Ti at the (11-21)[1-100] symmetric tilt grain boundary in hcp Ru, number of solute atoms per unit GB area = 1.19 nm⁻²; RPBE (remark: the same calculation in r2SCAN missed its lab check); segregation energy from its most stable site in bulk Ru (negative if bound) (most stable site): -0.39 eV